hydroxylated α-Al₂O₃(0001) surface with 15.3 bridging OH groups per nm², C atom (in C4H10AlO4; bonded to 2 O and 2 C) of the adsorbed product of the step O-AlMe(OiPr)* + O3 → O-AlMe(OCMe2-OOOH)* (earlier: AlMe2(OiPr) monomer binds at O-H and loses Me as CH4), surface coverage 0.73 nm⁻²
functional: PBEsol ΔSCF on r²SCAN+rVV10 geometries
remark: its lab check passed, but had no case like this; the product may have lower forms
C 1s binding energy (referenced to the vacuum level of the adsorbate-free surface, calibrated to one measured line): 291.92 eV

monoclinic HfO₂(001) after fluorination, with 7.6 F atoms/nm² in bridge sites, C atom (bonded to 2 H and C) of intact adsorbed C2H4, surface coverage 0.95 nm⁻²
functional: PBEsol ΔSCF on r²SCAN+rVV10 geometries
remark: its lab check passed, but had no case like this; one of several forms of this termination; the surface is metastable, as it has a lower form
C 1s binding energy (referenced to the vacuum level of the adsorbate-free surface, calibrated to one measured line): 290.70 eV

clean (0001) surface of β-Si₃N₄, C atom (bonded to 3 H and C; one of 2 alike) of intact adsorbed AlMe2(OiPr), surface coverage 0.67 nm⁻²
functional: PBEsol ΔSCF on r²SCAN+rVV10 geometries
remark: its lab check passed, but had no case like this; the surface is metastable, as it has a lower form; at best metastable, as a reacted form is lower
C 1s binding energy (referenced to the vacuum level of the adsorbate-free surface, calibrated to one measured line): 291.04 eV

(101) face of alpha-cristobalite SiO₂ with 2.4 O-bound trimethylsilyl groups and 2.4 OH groups per square nanometre, C atom (in a molecule with no bond to the surface; bonded to H and 2 C) of intact adsorbed 2,2,6,6-tetramethyl-3,5-heptanedione (enol), surface coverage 0.61 nm⁻²
functional: r²SCAN ΔSCF on r²SCAN+rVV10 geometries
remark: its lab check passed, but had no case like this; one of several forms of this termination
C 1s binding energy (referenced to the vacuum level of the adsorbate-free surface, calibrated to one measured line): 289.67 eV